GaCo₂Pr (P2/m)
functional: DFT-r2SCAN
site-projected moment m(Pr), neglecting 4f moments: -0.13 μ_B

MnPbRbBr₅ (C2/c)
functional: DFT-HSE06
largest magnitude of the magnetisation integrated over one Mn-centred atomic sphere: 4.43 μ_B

Pd6ZnSb (P4/mmm)
functional: DFT-r2SCAN
Pd–Pd nearest-neighbor distance: 2.73 Å
nearest-neighbour Pd–Sb distance: 2.78 Å
nearest-neighbour Pd–Zn distance: 2.78 Å

Np₃PbTl₂O₁₂ (C2/m)
functional: r2SCAN+U
net magnetization: 0.06 μ_B/atom

C₁₁H₉NO₂Se (P1̄)
functional: r2SCAN+rVV10
electric field gradient (EFG) V_zz at nitrogen nuclei: -9.74 ×10²¹ V/m²
EFG asymmetry parameter η at the N site: 0.26
magnitude of C_Q(N): 4.81 MHz
highest nuclear quadrupole resonance frequency of nitrogen: 3.93 MHz
electric field gradient (EFG) V_zz at selenium nuclei: -3.91 ×10²¹ V/m²
EFG asymmetry parameter η at the Se site: 0.78

Au₃PtY₂ (Pmm2)
functional: DFT-r2SCAN
bare Drude plasma energy: 4.98 eV
smallest principal value of unscreened ħω_p: 4.00 eV
lowest plasmon energy: 11.30 eV
plasmonic figure of merit −ε′/ε″ at 633 nm: 0.55
fraction of incident sunlight absorbed by an opaque specimen: 40 %
daylight transmission at 10 nm thickness: 46 %

Cu₃BaSb₂ (C2/m)
functional: DFT-r2SCAN
Fermi-level DOS projected onto Ba 5d orbitals (per eV per Ba atom): 0.22
Fermi-level DOS projected onto Cu 3d orbitals (per eV per Cu atom): 0.10
Fermi-level DOS projected onto Sb 5s orbitals (per eV per Sb atom): 0.024
Fermi-level DOS projected onto Sb 5p orbitals (per eV per Sb atom): 0.44

Cd₄AsTe₂I (I4̄2m)
functional: r2SCAN+rVV10
m* of holes parallel to the (001) plane: 0.56 mₑ
effective hole mass along the crystallographic c axis: 0.74 mₑ